Calculated properties

compound, symmetry, system, method, Fermi contact hyperfine coupling a_iso of ¹⁷O [MHz], anisotropic ¹⁷O hyperfine coupling constant b (A∥ = a + 2b) [MHz], ¹⁷O quadrupole coupling constant [MHz], site spin magnetisation (Voronoi-cell integration) [electrons]
monoclinic zirconia, P2_1/c, "complex of chlorine on the oxygen site and the fluorine interstitial (Cl_O–F_i), charge -1, spin 1/2, on the O site with 3 Zr at a mean 2.09 Å, about C1 symmetry, nucleus: O with 4 Zr at 2.12 to 2.27 Å, 2.12 Å from the atom with the most spin", DD-PBE0 on HSE06 geometries, 1.26, -6.24, -0.46, 0.065